DFT results

| Formula | Symmetry | Case | Functional | Remark | Result |
|---|---|---|---|---|---|
| Se2S7 | P31, #144 | Se-site As (As_{Se}) | the study of a defect (r2SCAN+rVV10, along one configuration coordinate) | - | room-temperature spectral width of the acceptor emission 0.23 eV; defect Huang-Rhys factor S 7.1 |
| wurtzite BeS | - | S-site P (P_{S}) | the study of a defect (r2SCAN+rVV10, along one configuration coordinate) | - | room-temperature spectral width of the acceptor emission 0.47 eV; defect Huang-Rhys factor S 7.4 |
| Be2SiS2Cl4 | Ibam | Al on Si's site | the study of a defect (r2SCAN+rVV10, along one configuration coordinate) | relaxed again to a volume 9% smaller than its try's | room-temperature spectral width of the acceptor emission 0.44 eV; defect Huang-Rhys factor S 12.5 |
| Si4Te5Se3 | I-4 | Sb on Te's site | the study of a defect (r2SCAN, along one configuration coordinate) | - | room-temperature spectral width of the acceptor emission 0.29 eV; defect Huang-Rhys factor S 6.3 |
| Li2ZnGaAlS5 | C2, #5 | S-site P (P_{S}) | the study of a defect (r2SCAN+rVV10, along one configuration coordinate) | - | room-temperature spectral width of the acceptor emission 0.40 eV; defect Huang-Rhys factor S 12.3 |
| Cu2GaAlO4 | Pbcn, #60 | O-site N (N_{O}) | the study of a defect (r2SCAN, along one configuration coordinate) | - | room-temperature spectral width of the acceptor emission 0.24 eV |
| LiMg3InTeSe4 | P1, #1 | Te-site Sb (Sb_{Te}) | the study of a defect (r2SCAN+rVV10, along one configuration coordinate) | - | room-temperature spectral width of the acceptor emission 0.38 eV; defect Huang-Rhys factor S 17.2 |
| Li2HgAl2S5 | C2 | P on S's site | the study of a defect (r2SCAN, along one configuration coordinate) | - | room-temperature spectral width of the acceptor emission 0.44 eV; defect Huang-Rhys factor S 12.9 |
| Mg3CrN4 | I-42m | Li on Mg's site | r2SCAN+rVV10 | - | room-temperature spectral width of the acceptor emission 0.45 eV |
| K2PdSi5S12 | P4/n, #85 | S-site P (P_{S}) | r2SCAN | - | room-temperature spectral width of the acceptor emission 0.38 eV |
| SrCuMgGaSe4 | I-4, #82 | Se-site As (As_{Se}) | the study of a defect (r2SCAN, along one configuration coordinate) | - | room-temperature spectral width of the acceptor emission 0.32 eV; defect Huang-Rhys factor S 17.7 |
| Li5ZnNbN4 | Pmmn | C on N's site | the study of a defect (r2SCAN, along one configuration coordinate) | - | room-temperature spectral width of the acceptor emission 0.50 eV; defect Huang-Rhys factor S 7.3 |